DFT results

melt-quenched amorphous InGaZnO4 (quench rate 3 K/ps), Ga atom (bonded to 4 O at 1.84 to 1.87 Å), sample 3, generated by quenching, no defect introduced | r2SCAN (remark: such values missed their lab check; a learned potential made the glass; the sign means little, as η is near 1) | C_Q(⁷¹Ga) -14.6 MHz | asymmetry η_Q of the quadrupole coupling tensor 0.90